Computed values

compound & theory & remark & energy change on moving the defect from bulk RuAl to the boundary (negative if energetically favourable) [eV] \\
\hline
ruthenium self-interstitial diffusing along the symmetrical Σ3 (112)[1$\bar{1}$0] tilt boundary in CsCl-structured RuAl & DFT-PBEsol & not checked against measurements; the defect's lowest form includes an antisite, and might come apart & -1.26 \\